First-principles data

## NdSb3Se6 in P21/m
r²SCAN+rVV10 results
formation energy per atom: -0.77 eV/atom

## NdIr2Zn9 in I41/amd, (110) surface
r2SCAN meta-GGA results
WF: 3.82 eV

## Fe6Ga2Al in P-3m1
r2SCAN meta-GGA results
atomic volume: 12.3 A^3/atom

## monoclinic Bi<sub>2</sub>Si<sub>2</sub>O<sub>7</sub> in P2<sub>1</sub>/c
r2SCAN meta-GGA results
crystal density: 6.35 g/cm3
decomposition energy (negative if stable): 41 meV/atom
E<sub>coh</sub>: 5.30 eV/atom